| Compound | Case | Theory | e²Qq/h (¹⁴N) [MHz] | Integrated spin magnetization in the atom's Voronoi volume [electrons] |
|---|---|---|---|---|
| monoclinic HfO$_{2}$ | titanium-for-hafnium substitution complexed with a nitrogen-for-oxygen substitution, charge +2, spin 1/2, on the O site with 3 Hf at a mean 2.08 Å, about C1 symmetry, nucleus: N with 1 O at 1.37 Å, 1 Ti at 2.01 Å and 1 Hf at 2.34 Å, part of the defect and with the most spin | r2SCAN on HSE06 geometries | -5.84 | 0.774 |